Computed values

compound & symmetry & system & method & remark & result & experimental value \\
\hline
cristobalite-type GeO$_2$ & P4$_1$2$_1$2 & - & BEEF-vdW & - & bulk modulus K 26 GPa & GeO2 (rutile type, P42/mnm): bulk modulus 265 GPa (K' fixed at 4, high-pressure X-ray diffraction) \\
Na4C4P3N & Pmm2 & - & DFT (r2SCAN) & - & electron effective mass 1.21 m_0 & - \\
Ge$_3$Si$_7$ & Cm & - & PET-OMat-S (machine-learned potential) & - & lowest zone-centre optic mode frequency (negative when imaginary) 96.09 cm^-1 & - \\
Sn$_3$Ge$_2$SiN$_8$ & R3m & -0.5% uniaxial strain parallel to [1$\bar{1}$00] & hybrid DFT (HSE06) & - & average transverse strain 0.108 % & - \\
SrMnSi & P4/nmm & - & PBEsol+SOC & - & net magnetic moment μ 0.7 μB/atom & - \\
CoFe8Ni3 & P2/m & - & DFT (PBEsol) & - & formation energy from the elements 0.0 eV/atom & - \\
Cd5SSeTe3 & Cm & +4.5% biaxial strain in the (001) plane & PET-OMat-S (machine-learned potential) & - & E(ε) − E(0) 16.23 meV atom⁻¹; average in-plane stress (tensile positive) 1.756 GPa & - \\
Cd$_2$RhAl$_3$ & R$\bar{3}$m & P = 10 GPa & hybrid DFT (HSE06) & - & elastic stiffness coefficient c$_{33}$ 297.4 GPa; elastic stiffness coefficient c$_{44}$ 71.38 GPa; Hill-averaged Poisson ratio 0.302; aggregate compressional wave velocity V$_P$ 5.721 km s⁻¹; aggregate shear-wave velocity V$_S$ 3.048 km s⁻¹; elastic Debye temperature θ$_D$ 404.4 K & - \\
Cs$_3$MnO$_4$ & I$\bar{4}$2m & - & DFT (PBEsol) & doubtful: two programs disagree under PBEsol & formation energy from the elements -1.7 eV/atom & - \\
TiW3CN3 & P3m1 & - & MACE-MPA-0 (machine-learned potential) & - & polycrystalline shear modulus in the Voigt-Reuss-Hill approximation 99.57 GPa; Hill Young's modulus E$_H$ 273.7 GPa; elastic stiffness coefficient c$_{11}$ 459.8 GPa; elastic stiffness coefficient c$_{12}$ 283.3 GPa; elastic stiffness coefficient c$_{13}$ 319.6 GPa; elastic stiffness coefficient c$_{33}$ 531.8 GPa & - \\
CrGa & Pm$\bar{3}$m & +0.8% uniaxial strain parallel to [111] & PBEsol+DMFT & - & largest persistent d-electron local moment in the paramagnet 2.903 μB; maximum short-time (τ = 0) d-shell moment 3.312 μB & - \\
BaZnBiH & P3m1 & - & DFT (r2SCAN) & - & cell volume per atom 25 A^3/atom & - \\
Ti$_2$In$_3$ & Fdd2 & - & DFT (r2SCAN) & - & unit cell dimension a 10.16 Å; b 14.20 Å; unit-cell edge length c 5.559 Å; D$_{calc}$ 7.290 g cm⁻³; ⟨d$_{NN}$⟩ 2.885 Å & - \\
CrCo4 & I4/m & - & MEAM (force field) & without LO-TO splitting & highest phonon wavenumber at q = 0 (without LO–TO splitting) 246 cm^-1 & - \\
CuAlS$_2$ & P6$_3$/mmc & - & DFT (PBEsol) & - & absorption edge at α = 10 μm⁻¹ 2.556 eV; optical reflectance for 589 nm light 28.11 %; n(589 nm) 3.245; extinction coefficient κ (λ = 589 nm) 0.188; n(193 nm) 2.638; extinction coefficient κ (λ = 193 nm) 1.911 & CuAlS2 (chalcopyrite, I-42d): refractive index 2.4 \\
LaMnSiN & P4/nmm & alternating spin-up and spin-down (001) planes & hybrid DFT (HSE06) & - & calculated band gap 0.0 eV & - \\
InNiF$_6$ & R$\bar{3}$ & alternating spin-up and spin-down (10$\bar{1}$0) planes & DFT (PBEsol) & - & D$_{calc}$ 4.791 g cm⁻³; ⟨d$_{NN}$⟩ 1.883 Å & - \\
Ir$_3$Te$_4$ & R$\bar{3}$m & biaxial ε$_∥$ = -0.8%, (11$\bar{2}$0) plane & DFT (r2SCAN) & - & unit-cell edge length c 36.19 Å; D$_{calc}$ 10.90 g cm⁻³; ⟨d$_{NN}$⟩ 2.629 Å; shortest bond length from Te to its first coordination sphere 2.663 Å; longest Te bond length in the first coordination shell 2.690 Å; out-of-plane strain ε$_⊥$ for the (11$\bar{2}$0) orientation 0.638 % & - \\
Pt3Ni5Ge3Si5 & Cm & at 9 GPa & mBEEF & - & N(E) within ~0.4 eV of E$_F$ 0.284 states/eV per atom & - \\
VRu$_5$ & Cmmm & - & MACE-MPA-0 (machine-learned potential) & - & polycrystalline shear modulus in the Voigt-Reuss-Hill approximation 143.7 GPa; Hill Young's modulus E$_H$ 369.0 GPa; Hill-averaged Poisson ratio 0.284; aggregate compressional wave velocity V$_P$ 6.569 km s⁻¹; aggregate shear-wave velocity V$_S$ 3.605 km s⁻¹; elastic Debye temperature θ$_D$ 497.3 K & - \\
V$_7$Ge & Pm$\bar{3}$ & - & DFT (r2SCAN) & - & N(E) within ~0.2 eV of E$_F$ 0.873 states/eV per atom; polycrystalline shear modulus in the Voigt-Reuss-Hill approximation 92.40 GPa; Hill Young's modulus E$_H$ 239.2 GPa; elastic stiffness coefficient c$_{11}$ 316.0 GPa; elastic stiffness coefficient c$_{12}$ 132.6 GPa; elastic stiffness coefficient c$_{44}$ 92.87 GPa & - \\
Rb$_2$PdO$_2$ & Immm & - & MACE-MPA-0 (machine-learned potential) & - & cell volume per atom 19 A^3/atom & - \\
Hf$_2$NbSe$_2$Te$_4$ & P3m1 & biaxial ε$_∥$ = +3%, (0001) plane & r2SCAN+D3(BJ) & - & calculated band gap 0.0 eV & - \\
inverse Heusler Ti$_2$FeGa & F$\bar{4}$3m & -1.2% uniaxial strain parallel to [111] & DFT (PBEsol) & - & N(E) within ~0.2 eV of E$_F$ 1.620 states/eV per atom; Fermi-surface average of v$_F$ 1.535 10⁵ m/s; E(ε) − E(0) 0.990 meV atom⁻¹; σ (uniaxial, tension positive) -1.918 GPa & - \\
Al$_5$Ga$_3$Sb$_4$As$_4$ & Cm & - & DFT (r2SCAN) & - & average of the 4 shortest interatomic distances from the Sb site 2.659 Å & - \\
RaPtCl6 & R-3m & +0.75% biaxial strain in the (0001) plane & hybrid DFT (HSE06) & - & unit cell dimension a 9.772 Å; unit-cell edge length c 8.119 Å; D$_{calc}$ 4.703 g cm⁻³; ⟨d$_{NN}$⟩ 2.439 Å; shortest bond length from Pt to its first coordination sphere 2.320 Å; longest Pt bond length in the first coordination shell 2.320 Å & - \\
C$_6$Cl$_8$O$_4$ & P$\bar{1}$ & P = 3 GPa & HSE06+D3 & - & unit cell dimension a 5.476 Å; b 5.627 Å; unit-cell edge length c 10.04 Å; D$_{calc}$ 2.396 g cm⁻³; ⟨d$_{NN}$⟩ 1.492 Å; mean radius of the first coordination shell around the chlorine site 1.731 Å & - \\
Ta3Al & P4/mmm & on the lattice of V3Al & hybrid DFT (HSE06) & - & calculated band gap 0.0 eV & unstrained Ta3Al (phase not stated): band gap 0 eV (metallic, no gap) \\
Pd2Cu3In3 & P-62m & - & hybrid DFT (HSE06) & - & N(E) within ~0.2 eV of E$_F$ 0.171 states/eV per atom & - \\
C$_{34}$H$_{26}$ & P$\bar{1}$ & - & HSE06+D3(BJ) & - & calculated band gap 2.3 eV & - \\
LuHfZr$_2$N$_4$ & P2/m & - & SevenNet-l3i5 (machine-learned potential) & - & formation energy from the elements -1.8 eV/atom & - \\
AgAlSe$_2$O$_8$ & C2/m & - & DFT (r2SCAN) & - & formation energy from the elements -1.2 eV/atom & - \\